| compound | symmetry | method | result |
|---|---|---|---|
| SrLaCu3 | Cmcm | r²SCAN | second-order elastic constant C11 58.5 GPa; second-order elastic constant C12 23.2 GPa; second-order elastic constant C13 22.9 GPa; second-order elastic constant C22 28.9 GPa; second-order elastic constant C23 28.1 GPa; second-order elastic constant C33 59.6 GPa |
| LaY5Ag6 intermetallic | Cmmm, No. 65 | r²SCAN | second-order elastic constant C11 108 GPa; second-order elastic constant C12 46.0 GPa; second-order elastic constant C13 52.0 GPa; second-order elastic constant C22 107 GPa; second-order elastic constant C23 52.6 GPa; second-order elastic constant C33 102 GPa |
| CuSc5S8 | F-43m | r²SCAN | second-order elastic constant C11 106 GPa; second-order elastic constant C12 66.2 GPa; second-order elastic constant C44 34.9 GPa |
| Y4AgAl12 intermetallic | Im-3m, No. 229 | r²SCAN | second-order elastic constant C11 153 GPa; second-order elastic constant C12 46.5 GPa; second-order elastic constant C44 59.2 GPa |
| potassium sodium tungsten oxide (K3NaW2O8) | C2/c, No. 15 | r²SCAN | second-order elastic constant C44 16.0 GPa; second-order elastic constant C55 12.6 GPa; second-order elastic constant C66 19.4 GPa; second-order elastic constant C15 -3.1 GPa; second-order elastic constant C25 -4.5 GPa; second-order elastic constant C35 -5.4 GPa |
| nickel rhodium tantalum oxide (NiRhTaO6) | P42nm, No. 102 | r2SCAN+U | second-order elastic constant C11 254 GPa; second-order elastic constant C12 178 GPa; second-order elastic constant C13 154 GPa; second-order elastic constant C33 371 GPa; second-order elastic constant C44 102 GPa; second-order elastic constant C66 190 GPa |
| scandium indium sulfide (Sc6InS4) | Cmcm, No. 63 | r²SCAN | second-order elastic constant C44 44.4 GPa; second-order elastic constant C55 54.1 GPa; second-order elastic constant C66 81.7 GPa |
| MgHf2In intermetallic | P4/mmm, No. 123 | r²SCAN | second-order elastic constant C11 141 GPa; second-order elastic constant C12 67.3 GPa; second-order elastic constant C13 71.1 GPa; second-order elastic constant C33 125 GPa; second-order elastic constant C44 80.2 GPa; second-order elastic constant C66 36.7 GPa |